Ru2Os4B7H (P63/mmc) was studied in GGA-PBEsol, where its calculated density equals 13.26 g cm⁻³ and its total DOS at the Fermi energy equals 0.30 per eV per atom.

CsSn2Cl5 (I4/mcm) was studied in r²SCAN+rVV10, where its calculated density equals 3.79 g cm⁻³, its energy relative to the most stable decomposition products equals -12 meV per atom and its cohesive energy of the solid equals 3.33 eV/atom.

Sb2O3 (P21/m) was studied in r²SCAN+rVV10, where its net magnetization equals 0.0 μB/atom.

SrZnInP2 (R-3m) was studied in r2SCAN meta-GGA, where its atomic volume equals 23 A^3/atom.

Within r2SCAN meta-GGA, Pd3Cd4Ga (I4/mcm) is found to have an atomic volume of 18 A^3/atom.

Within phonons alone in r²SCAN, at 300 K, Li2IrGa (F-43m) is found to have an electron mean free path λ at 300 K (r2SCAN) of 15.5 nm.

NaSbO2 (C2/c) was studied in a calculation of effective masses (r²SCAN on HSE06's structure, without spin-orbit coupling), where its electron effective mass in the lightest direction equals 0.42 mₑ, its electron effective mass in the heaviest direction equals 0.73 mₑ, its electron density-of-states effective mass equals 0.53 mₑ, its energy separation to the next conduction band at the CBM equals 1.50 eV, its smallest vertical gap to the next band up among states near the conduction band edge equals 1.41 eV and its magnitude of the exchange splitting of the conduction band edge equals 0.00 eV.

Within r2SCAN meta-GGA, Li5MgSe (P4/mmm) is found to have a calculated density of 1.66 g cm⁻³, an energy relative to the most stable decomposition products of 84 meV per atom, a cohesive energy of the solid of 2.28 eV/atom and a total DOS at the Fermi energy of 0.30 per eV per atom.